First-principles data

r²SCAN run on rhombohedral TaWCSi in R3m, no. 160 finished: theoretical density = 12.40 g cm⁻³, average nearest-neighbour interatomic distance = 2.272 angstrom, cell length a = 3.105 angstrom, lattice parameter c = 19.47 angstrom, average distance from the Ta site to its 3 nearest neighbors = 2.169 angstrom
r²SCAN run on Pt4RhCu5 in C2/m finished: theoretical density = 14.87 g cm⁻³, average nearest-neighbour interatomic distance = 2.612 angstrom, cell length a = 13.58 angstrom, lattice parameter b = 3.810 angstrom, lattice parameter c = 5.294 angstrom, lattice angle β of the conventional cell = 101.6 degrees
r²SCAN run on P4Ta2O11 in P-1 finished: theoretical density = 4.269 g cm⁻³, average nearest-neighbour interatomic distance = 1.696 angstrom, cell length a = 7.273 angstrom, lattice parameter b = 7.279 angstrom, lattice parameter c = 9.858 angstrom, mean first-shell distance at the P site = 1.822 angstrom
r²SCAN run on monoclinic Ba2AlSnP in P21/m, no. 11 finished: theoretical density = 4.234 g cm⁻³, average nearest-neighbour interatomic distance = 2.720 angstrom, cell length a = 7.976 angstrom, lattice parameter b = 4.609 angstrom, lattice parameter c = 10.11 angstrom, lattice angle β of the conventional cell = 107.6 degrees
r²SCAN run on monoclinic RhNiSi3Ge in P2/m, no. 10 finished: theoretical density = 6.079 g cm⁻³, average nearest-neighbour interatomic distance = 2.374 angstrom, cell length a = 6.790 angstrom, lattice parameter b = 3.941 angstrom, lattice parameter c = 6.878 angstrom, lattice angle β of the conventional cell = 109.1 degrees
r²SCAN run on monoclinic CoNiGe2 in P21/m, no. 11 finished: theoretical density = 8.590 g cm⁻³, average nearest-neighbour interatomic distance = 2.364 angstrom, cell length a = 4.793 angstrom, lattice parameter b = 3.221 angstrom, lattice parameter c = 6.584 angstrom, lattice angle β of the conventional cell = 90.34 degrees
HSE run on LaSc3O6 in R-3 finished: theoretical density = 4.390 g cm⁻³, average nearest-neighbour interatomic distance = 2.105 angstrom, cell length a = 5.686 angstrom, lattice parameter c = 14.99 angstrom, average distance from the La site to its 6 nearest neighbors = 2.407 angstrom
HSE06+D3 run on monoclinic Si2HCl5 in P21/c, no. 14 finished: theoretical density = 1.701 g cm⁻³, average nearest-neighbour interatomic distance = 1.893 angstrom, cell length a = 7.435 angstrom, lattice parameter b = 12.73 angstrom, lattice parameter c = 10.15 angstrom, lattice angle β of the conventional cell = 107.7 degrees
r²SCAN run on rhombohedral GePb8C in R3m, no. 160 finished: theoretical density = 8.266 g cm⁻³, average nearest-neighbour interatomic distance = 2.722 angstrom, cell length a = 4.543 angstrom, lattice parameter c = 58.76 angstrom, mean first-shell distance at the Pb site = 2.889 angstrom
r²SCAN run on orthorhombic La4Ge2SSe in Imma, no. 74, Imma atomic arrangement with 46% mixed pairs finished: theoretical density = 5.735 g cm⁻³, average nearest-neighbour interatomic distance = 3.065 angstrom, cell length a = 8.726 angstrom, lattice parameter b = 8.730 angstrom, lattice parameter c = 12.34 angstrom
GGA-PBEsol run on orthorhombic Cs2AgAuS2 in Ama2, no. 40 finished: theoretical density = 6.260 g cm⁻³, average nearest-neighbour interatomic distance = 2.842 angstrom, cell length a = 10.48 angstrom, lattice parameter b = 14.96 angstrom, lattice parameter c = 8.596 angstrom
r²SCAN run on trigonal Y2Pt4PbGa in P312, no. 149 finished: theoretical density = 12.89 g cm⁻³, average nearest-neighbour interatomic distance = 2.715 angstrom, cell length a = 7.804 angstrom, lattice parameter c = 9.048 angstrom